r2SCAN meta-GGA predicts that Pb5Ta2O8I4 in P1 has a ρ of 7.60 g cm⁻³, a decomposition energy ΔEd (compound minus competing phases) of 57 meV atom⁻¹ and a cohesive energy (E_coh) of 4.83 eV per atom.